reaction Al(Me-amd)(CH3)* → Al(CH3)* + Me-amd* on Ru(0001), Me-amd: N,N'-dimethylacetamidinate by rev-vdW-DF2 (remark: this method missed its lab check) → activation barrier from the adsorbed reactant 0.38 eV
the reaction SiF2* → SiF* + F* on Mo(111) by RPBE//rev-vdW-DF2 → activation barrier from the adsorbed reactant 0.18 eV, energy of the transition state relative to the gas-phase reactant -2.23 eV